We ran r2SCAN on HSE06 geometries on a vacancy of Si in zinc-blende SiGe in F-43m (an ordered alloy, charge -3, spin 1/2, about C2v symmetry, nucleus: Si with 4 Ge at 2.40 Å, 6.23 Å from the atom with the most spin, mean of 4 alike) and found that its net spin on the atom (in its Voronoi cell) is 0.009 electrons.